- Cu4InSb [F-43m], neutral Cu antisite on the In site, 24-atom host supercell, chemical potentials taken from the elemental phases: DFT (PBEsol) (remark: doubtful) defect formation energy 0.1 eV